Simulation summary

| Compound | System | Method | Remark | ΔE_pot(t = 10.76 fs) [eV] | ΔE_pot(t = 25.04 fs) [eV] | ΔE_pot(t = 42.11 fs) [eV] | ΔE_pot(t = 60.11 fs) [eV] | ΔE_pot(t = 87.11 fs) [eV] | ΔE_pot(t = 132.11 fs) [eV] |
|---|---|---|---|---|---|---|---|---|---|
| bare rutile GeO2(110) | recoil ejection of Ge from the surface, kick along the outward normal to the Ge atom, which has 6 Ge-O bonds to the surface and lies 1.09 Å below the highest atom, 1.07 nm² cell at 0 K, one trajectory after a recoil of 9.053 eV | r2SCAN molecular dynamics | may be off, as the trajectory didn't conserve energy well | 1.64 | 2.69 | 4.48 | 5.42 | 6.95 | 7.56 |